First-principles data

CdHgZn2Te2Se2 (Cm); LDA (remark: doubtful: it includes the strain energy of another functional's geometry); CdHgZn$_{2}$Te$_{4}$–CdHgZn$_{2}$Se$_{4}$ mixing energy (Cm endmembers as reference): 11.95 meV per atom